GGA-PBE run on Al₂BiLaO₆ [I4̄2m, tetragonal], +3.6% biaxial strain parallel to (001) finished: energy relative to the unstrained cell = 23.18 meV/atom, mean in-plane stress, positive in tension = 8.829 GPa
GGA-PBE run on GaInAsSb [Cm, monoclinic], +3% equibiaxial strain in (010), other strain components zero finished: energy relative to the unstrained cell = 17.18 meV/atom, mean in-plane stress, positive in tension = 2.932 GPa
MACE-MPA-0 (machine-learned potential) run on SrLiSn [P63/mmc], +1.5% biaxial strain in the (0001) plane, other dimensions held finished: energy relative to the unstrained cell = 3.024 meV/atom, mean in-plane stress, positive in tension = 1.086 GPa
GGA-PBE run on cubic diamond (carbon), under uniaxial strain of +4.5% in the [001] direction, other dimensions fixed finished: energy relative to the unstrained cell = 36.02 meV/atom, uniaxial stress, positive in tension = 44.52 GPa
MACE-MPA-0+D3(BJ) (machine-learned potential) run on MoTeSe [R3m, rhombohedral], +3% biaxial strain parallel to (0001) finished: energy relative to the unstrained cell = 17.47 meV/atom, mean in-plane stress, positive in tension = 4.195 GPa
SevenNet-l3i5 (machine-learned potential) run on Ca₂SiCO₆ [R32, rhombohedral], +2.4% biaxial strain parallel to (0001) finished: energy relative to the unstrained cell = 7.042 meV/atom, mean in-plane stress, positive in tension = 3.411 GPa
PET-OMat-S (machine-learned potential) run on Ruddlesden–Popper Ti₂Sr₃O₇, -2.4% [110] uniaxial strain finished: energy relative to the unstrained cell = 5.364 meV/atom, uniaxial stress, positive in tension = -5.451 GPa
MACE-MPA-0 (machine-learned potential) run on Zr₂MgO₅ [Cmcm, orthorhombic], +1.5% biaxial strain parallel to (001) finished: energy relative to the unstrained cell = 5.491 meV/atom, mean in-plane stress, positive in tension = 4.093 GPa
PET-MAD-S 1.6 (machine-learned potential) run on TaNbVN3 [P-6], -4.5% biaxial strain in the (0001) plane, other dimensions held finished: energy relative to the unstrained cell = 96.54 meV/atom, mean in-plane stress, positive in tension = -35.35 GPa
EAM (force field) run on B2 MoW [Pm3̄m, cubic], +1.5% equibiaxial strain in (001), other strain components zero finished: energy relative to the unstrained cell = 15.34 meV/atom, mean in-plane stress, positive in tension = 10.12 GPa
PET-OMat-S (machine-learned potential) run on Ag₅Cl₃I₂ [Immm, orthorhombic], +3% biaxial strain parallel to (001) finished: energy relative to the unstrained cell = 5.391 meV/atom, mean in-plane stress, positive in tension = 1.188 GPa
PET-MAD-S 1.6 (machine-learned potential) run on CuBa [P6₃/mmc, hexagonal], +3.6% biaxial strain parallel to (112̄0) finished: energy relative to the unstrained cell = 9.811 meV/atom, mean in-plane stress, positive in tension = 1.180 GPa